When v_{B}^{0} (site 2 of 2) in Rh6B2Sn3Bi2 (space group #189) (26-atom cell) is calculated with HSE, the density of states within about 0.4 eV of the Fermi level is 0.313 states/eV per atom. When In_{Al} (6-fold site) in Al3Pt2 (space group #164) (1 in 27) is calculated with HSE, the density of states within about 0.4 eV of the Fermi level is 0.161 states/eV per atom. We ran HSE12 on Ge substituting for Al (11-fold site) in CrPt2Al4 (space group C2/m) (1 in 24) and found that its density of states within about 0.4 eV of the Fermi level is 0.135 states/eV per atom, its net spin moment of the cell is 0.060 μB and its largest spin moment on one atom is 3.631 μB. When Zr6N (space group P-31m) is calculated with BEEF-vdW, the density of states within about 0.4 eV of the Fermi level is 0.942 states/eV per atom. We ran HSE on Cu_{Au} in Ag3Au (space group #139) (1 in 8) and found that its density of states within about 0.4 eV of the Fermi level is 0.234 states/eV per atom. When Va_{V}^{0} in V2TiSb (space group #131) (32-atom cell) is calculated with v2-sregTM, the density of states within about 0.4 eV of the Fermi level is 1.157 states/eV per atom. We ran DFT-LDA on WCrCN (space group #156) and found that its density of states within about 0.4 eV of the Fermi level is 0.518 states/eV per atom. We ran HSE on In4Au3 (space group #220) (remark: doubtful) and found that its density of states within about 0.4 eV of the Fermi level is 0.246 states/eV per atom. When a vanadium atom occupying a Nb lattice site in NbTi3N (space group #166) (1 in 7) is calculated with HSE, the density of states within about 0.4 eV of the Fermi level is 0.452 states/eV per atom. When Mg6IrBi2 (space group P31m) is calculated with HISS, the density of states within about 0.4 eV of the Fermi level is 0.201 states/eV per atom. We ran r2SCAN+D3(BJ) on CaScAu4Al2 (space group R-3m) and found that its density of states within about 0.4 eV of the Fermi level is 0.370 states/eV per atom. We ran r2SCAN-L on O_{C} in AlTaZrC (space group #186) (5.56% O) and found that its density of states within about 0.4 eV of the Fermi level is 0.339 states/eV per atom. We ran PBEsol+SOC on Sn2FeSr2BaO9 (space group #164) and found that its density of states within about 0.4 eV of the Fermi level is 0.214 states/eV per atom, its largest spin moment on one atom is 3.189 μB and its largest orbital moment on one atom, in size is 0.009 μB. We ran r2SCAN+SOC on Ga_{Sn} in SnRh2Y (space group #139) (1 in 8) and found that its density of states within about 0.4 eV of the Fermi level is 0.391 states/eV per atom. When RbTi5Se8 (space group C2/m) is calculated with HSE12s, the density of states within about 0.4 eV of the Fermi level is 0.352 states/eV per atom. We ran r2SCAN+rVV10 on Cu_{Ir} in AuIrTi4 (space group #123) (1 in 4) and found that its density of states within about 0.4 eV of the Fermi level is 0.547 states/eV per atom.